[HSE06] orthorhombic ordered In₀.₈Ga₀.₂P₀.₈As₀.₂ (Imm2), (100) slab, 6.2 Å thin film: ionisation energy = 5.4 eV
[HSE06] trigonal IKO₆Pt (P312), (11-20) slab, 7.8 Å thin film: ionisation energy = 7.1 eV
[HSE06] tetragonal PbTe₂ (I4/mcm), (100) slab, 6.9 Å thin film: ionisation energy = 5.0 eV
[PBEsol] monoclinic AgBaSbSe₃ (P2₁/m), (110) slab, 11.3 Å thin film: ionisation energy = 4.3 eV
[r2SCAN+rVV10] Fe2HfF8 (I-42m), (110) surface, 7.0 Å film: ionisation energy = 5.7 eV
[PBEsol] trigonal ordered Ga₀.₅Al₁.₅NP (P3m1), (11-20) slab, 8.7 Å thin film: ionisation energy = 5.1 eV
[PBEsol] CaI₃Tl, Hg(Tl) defect in a sheet, substitution level 1/6 (remark: doubtful): ionisation energy = 5.0 eV
[PBEsol] chalcopyrite AgGaS₂, (110) slab, 16.0 Å thin film: ionisation energy = 5.9 eV